Calculated properties

P4 Pr1 Rh6 (space group P-6), (10-10)-oriented surface by DFT (r2SCAN) → surface energy 1.42 J/m2
TiV2Cr (space group Immm), (012) surface by DFT (r2SCAN) → surface energy 2.11 J/m2
Cu1 Ga3 P2 Se2 (space group P-4m2) by AMSET without the carriers' screening of phonons (r2SCAN's bands fitted to HSE06's, with spin-orbit coupling) → mobility of holes at 600 K by AMSET 32 cm²/(V s), peak power factor with holes at 600 K by AMSET 22.1 μW/(cm K²), Seebeck coefficient with 10¹⁹ holes per cm³ at 600 K by AMSET 426 μV/K, peak figure of merit with holes at 600 K for an assumed lattice 0.69, mobility of holes at 600 K by AMSET along the second-best axis 38 cm²/(V s), rate at which polar phonons scatter holes in the pure crystal at 600 K 68.4 per ps
L21 Pd₂ZrIn, (331)-oriented surface by DFT (r2SCAN) → work function 4.27 eV